Simulation summary

Si3Ge3N8 (R-3m)
functional: GGA-PBEsol
speed of sound (shear waves, polycrystal): 6.148 km/s
Debye temperature ΘD from the average sound velocity: 968.1 K

Sc4InYN6 (C2/m)
functional: GGA-PBEsol
speed of sound (shear waves, polycrystal): 4.944 km/s
Debye temperature ΘD from the average sound velocity: 713.1 K